Simulation summary

DFT-PBE gives an ultrathin sheet of TaNbS₄ in Cm, No. 8 (2-layer) an electron work function of 6.08 eV.